Compound  Symmetry  Case  Functional  Result
MoCr2InB4  Pmmm  -  PET-OMat-S (machine-learned potential)  bulk modulus 185 GPa
SrMgSn2O6  R3  on the lattice of MgCdSn2O6  hybrid DFT (HSE06)  theoretical smallest direct gap 4.588 eV
Ti3Cu  Pm-3m  (110) plane strained biaxially by -1%  EAM (force field)  energy relative to the unstrained cell 1.922 meV/atom; mean in-plane stress, positive in tension -1.887 GPa
ZrVCu2Ge4  P4mm  -  BLYP  density of states within about 0.2 eV of the Fermi level 0.345 states/eV per atom